According to DFT-HSE06, a (10-10)-oriented Sr₂H₃I surface in P-3m1 (top layer a half-occupied layer of HI, then SrH, from the bulk band edges) has an ionization potential of 4.85 eV.
According to DFT-r2SCAN, a (0 0 1)-oriented Ba₃ZnON₂ surface in P4/mmm (top layer Ba, then N, from the bulk band edges) (remark: The ionisation energy lies outside the usual range, so it may be wrong) has an ionization potential of 1.07 eV.